ordered Hf0.5Zr0.5As2 in Pmn21 (+3% biaxial strain in (100), no Poisson relaxation) was studied in GGA-PBE, where its mean density of states in a window of roughly ±0.4 eV centred on EF equals 0.174 states/eV per atom.

Within PBE+D3(BJ), GaVTe4 in P2/m (ε_[001] = -0.5%, uniaxial) is found to have a mean density of states in a window of roughly ±0.4 eV centred on EF of 0.593 states/eV per atom and a highest spin moment of any atom of 1.144 μ_B.

Within LDA, TaW3Si8 in Pmmm (+3% biaxial strain in the (001) plane) is found to have a mean density of states in a window of roughly ±0.4 eV centred on EF of 0.229 states/eV per atom.

Within GGA-PBE, TiTaNb4N6 in P3m1 (+2.25% shear strain between [0001] and [1-100]) is found to have a mean density of states in a window of roughly ±0.4 eV centred on EF of 0.288 states/eV per atom, an energy relative to the unstrained structure of 3.092 meV per atom and a τ of 4.090 GPa.